According to sX-LDA, AuIn2 (I4/mcm) has a DOS near EF (about ±0.2 eV) of 0.300 states/eV per atom.

At the MS2 level, Ru2V (Immm) (-0.8% biaxial strain in the (100) plane) shows a DOS near EF (about ±0.2 eV) of 1.290 states/eV per atom and a ⟨vF⟩ of 3.448 10⁵ m/s.

According to r2SCAN meta-GGA, Sn3S (R-3c) has a DOS near EF (about ±0.2 eV) of 0.490 states/eV per atom.

At the HSE06 hybrid DFT level, InPdRuLi (F-43m) shows a DOS near EF (about ±0.2 eV) of 0.572 states/eV per atom, a ⟨vF⟩ of 6.265 10⁵ m/s, a G_VRH of 47.15 GPa, an E_Hill of 126.2 GPa, a stiffness matrix element C11 of 168.5 GPa and a stiffness matrix element C12 of 111.2 GPa.

At the optB88-vdW level, ordered BaGa0.5Al0.5 (R3m) shows a DOS near EF (about ±0.2 eV) of 0.601 states/eV per atom.

According to HSE06 hybrid DFT, InRhMn2 (F-43m) (remark: not the ground state) has a DOS near EF (about ±0.2 eV) of 0.307 states/eV per atom, a spin polarization near EF of 9.25 %, a G_VRH of 36.70 GPa, an E_Hill of 99.65 GPa, a stiffness matrix element C11 of 126.3 GPa and a stiffness matrix element C12 of 111.7 GPa.

At the r2SCAN meta-GGA level, Os3V2 (I4/mmm) shows a DOS near EF (about ±0.2 eV) of 0.764 states/eV per atom.

At the HSE06 hybrid DFT level, Pt2CuAl3 (P-3m1) shows a DOS near EF (about ±0.2 eV) of 0.166 states/eV per atom.

At the r2SCAN meta-GGA level, RuCoW (Imm2) shows a DOS near EF (about ±0.2 eV) of 0.816 states/eV per atom, a ⟨vF⟩ of 4.006 10⁵ m/s, a spin polarization near EF of -40.63 % and a maximum local spin moment of 1.753 μ_B.

At the MS2 level, AuHf (P4/nmm) shows a DOS near EF (about ±0.2 eV) of 0.484 states/eV per atom and a ⟨vF⟩ of 5.110 10⁵ m/s.

According to PBEsol+SOC, scandium disilicide (P6/mmm) has a DOS near EF (about ±0.2 eV) of 0.581 states/eV per atom.

According to GGA-PBEsol, Ga3Ag2Ca (P6/mmm) (on the lattice of CaPd2Ga3) has a DOS near EF (about ±0.2 eV) of 0.242 states/eV per atom, an isotropically averaged Drude plasma energy of 6.291 eV, a Drude ħω_p (ab-plane component) of 6.318 eV, a c-axis Drude plasma frequency of 6.237 eV, a ⟨ρλ⟩ (orientational average) of 13.03 10⁻¹⁶ Ω m² and a ρλ figure of merit for basal-plane transport of 12.84 10⁻¹⁶ Ω m².

According to r2SCAN meta-GGA, ordered CaHf0.5Ti0.5Sb2 (P2/m) has a DOS near EF (about ±0.2 eV) of 0.245 states/eV per atom.

According to HSE06 hybrid DFT, Sn2Mg4BaSi (P4/mmm) (on the lattice of BaMg4Ge2Si) has a DOS near EF (about ±0.2 eV) of 0.136 states/eV per atom.

At the HSE06 hybrid DFT level, TiGe (P2_13) shows a DOS near EF (about ±0.2 eV) of 0.677 states/eV per atom.

According to HSE03, AuLaMgGe2 (I-4m2) has a DOS near EF (about ±0.2 eV) of 0.429 states/eV per atom.

According to r2SCAN meta-GGA, Ti2CuRu (Fm-3m) (on the lattice of RuCuAl2) has a DOS near EF (about ±0.2 eV) of 0.673 states/eV per atom and a ⟨vF⟩ of 3.707 10⁵ m/s.

According to r2SCAN meta-GGA, ScGa (Cmcm) (remark: doubtful: two programs disagree under PBEsol) has a DOS near EF (about ±0.2 eV) of 0.770 states/eV per atom, an isotropically averaged Drude plasma energy of 3.621 eV and a ⟨ρλ⟩ (orientational average) of 13.82 10⁻¹⁶ Ω m².

At the OFR2 level, Al2PtHf6 (P-62m) (at 8 GPa) shows a DOS near EF (about ±0.2 eV) of 0.785 states/eV per atom.

At the rev-vdW-DF2 level, Y4CNS2 (P2/m) shows a DOS near EF (about ±0.2 eV) of 0.214 states/eV per atom.

At the r2SCAN meta-GGA level, ZnCu4Sc (F-43m) shows a DOS near EF (about ±0.2 eV) of 0.465 states/eV per atom.

At the HSE06 hybrid DFT level, Pt5Y (F-43m) (on the lattice of YAu5) shows a DOS near EF (about ±0.2 eV) of 0.618 states/eV per atom.

At the HSE06 hybrid DFT level, Zr3TaCN3 (Pmm2) (remark: doubtful: the k-mesh, or the interpolation on it, may be too coarse) shows a DOS near EF (about ±0.2 eV) of 0.250 states/eV per atom.

According to r²SCAN+rVV10, 1T-TaSe2 (P-3m1) has a DOS near EF (about ±0.2 eV) of 0.513 states/eV per atom and a ⟨vF⟩ of 5.272 10⁵ m/s.